Simulation summary

When TiOHCl (Pmm2, No. 25) (ε_biax = +0.8% in the (001) plane) is calculated with MACE-MPA-0 (machine-learned potential), the energy relative to the unstrained cell is 0.608 meV/atom and the mean in-plane stress, positive in tension is 0.923 GPa.

We ran PBE+D3(BJ) on BiVSe4 (P-6m2) and found that its net moment is 0.17 μB/atom.

We ran DFT (PBEsol) on SrSnPb₂ (P4/mmm, No. 123) (under an applied pressure of 1 GPa) and found that its volume is 28.6 Å³/atom.

When Zn5SSe3Te (Imm2) (+3% biaxial strain in the (001) plane) is calculated with HSE06 hybrid DFT, the theoretical band gap is 2.23 eV.

When CdZn₃Se₃Te (Pmm2, No. 25) is calculated with Stillinger-Weber (force field), the bulk modulus is 67 GPa.

We ran mBJ on anatase TiO2 (I41/amd) and found that its mean electron mass is 0.84 m_e. When it is measured, the electron mass is 1 m_e (anatase, approximate).

When VBrCl (Cm, No. 8) ([100] axis strained uniaxially by +0.5%) is calculated with optB88-vdW, the net moment is 0.00 μB/atom.

We ran DFT-LDA on TlGaBi₂ (P4/mmm, No. 123) (lattice fixed to that of TlInBi₂) and found that its theoretical band gap is 0.00 eV.